Simulation summary

| crystal | symmetry | system | theory | result |
|---|---|---|---|---|
| trigonal In2SeS | P3m1 | - | HSE06@PBE | calculated smallest direct gap 1.117 eV |
| CuBi2 | I4/mcm | (101) surface, 6.6 Å film | PBEsol | work function 4.18 eV |